{"formula": "YTaSe2Te2", "sg": "P-6m2", "xc": "vdW-DF", "remark": "doubtful: it includes the strain energy of another functional's geometry", "E_form [eV atom⁻¹]": -0.73}
{"formula": "Mn2CuAuIn8", "sg": "P422", "xc": "PBEsol", "remark": "doubtful: it includes the strain energy of another functional's geometry", "E_form [eV atom⁻¹]": 0.02}
{"formula": "Ga3PNSb", "sg": "Cm", "xc": "PBEsol", "E_form [eV atom⁻¹]": -0.16}
{"formula": "copper(II) metaarsenite", "sg": "P42/mbc", "xc": "PBEsol", "E_form [eV atom⁻¹]": -1.05}
{"formula": "SrAl2HfO6", "sg": "R32", "xc": "SevenNet-0 (machine-learned potential)", "E_form [eV atom⁻¹]": -3.04}
{"formula": "BaSnTi2O6", "sg": "Imm2", "xc": "SevenNet-l3i5+D3(BJ) (machine-learned potential)", "E_form [eV atom⁻¹]": -2.75}
{"formula": "Co3Ni3P2As4", "sg": "Cm", "xc": "r2SCAN", "remark": "doubtful: it includes the strain energy of another functional's geometry", "E_form [eV atom⁻¹]": -0.32}
{"formula": "Na2Ag2SeTe", "sg": "P4mm", "xc": "PBEsol", "remark": "doubtful: it includes the strain energy of another functional's geometry", "E_form [eV atom⁻¹]": -0.56}
{"formula": "Sc5In2N7", "sg": "C2/m", "xc": "SCAN", "remark": "doubtful: it includes the strain energy of another functional's geometry", "E_form [eV atom⁻¹]": -1.54}
{"formula": "Fe5Ni", "sg": "C2/m", "xc": "PBEsol", "E_form [eV atom⁻¹]": 0.04}
{"formula": "CsLi2Cl3", "sg": "Cmcm", "xc": "PBEsol", "E_form [eV atom⁻¹]": -1.92}
{"formula": "TiMo", "sg": "Pm-3m", "xc": "PBE", "E_form [eV atom⁻¹]": -0.03}